Computed values

[r²SCAN+rVV10] CsPrCoS3 (Cmcm) (remark: 4f levels left out): computed E_g = 1.00 eV
[DFT (r2SCAN)] CaDy2Ta2WN6 (Pnma) (remark: 4f levels left out): computed E_g = 0.00 eV
[HSE06+D3] AgAsO3 (R-3): computed E_g = 2.33 eV
[hybrid DFT (HSE06)] Cs4Ba3Bi(CO3)4SeF3 (P-6m2): computed E_g = 1.55 eV